We ran PBE+D3(BJ) on TaSnS2Se2 (Pm, No. 6) and found that its length of lattice vector a is 5.809 Å, its b lattice parameter is 3.577 Å, its unit cell dimension c is 6.630 Å, its density is 6.290 g/cc, its mean nearest-neighbour distance is 2.532 Å and its angle between the a and c axes of the conventional cell is 91.39 degrees.